Simulation summary

crystal	symmetry	case	method	calculated widest gap near the Fermi level [eV]	calculated gap between filled and empty levels [eV]
ordered In0.5Ga0.5Se	P-3m1	with -1.2% equibiaxial strain applied parallel to (0001)	B3LYP	1.836	1.836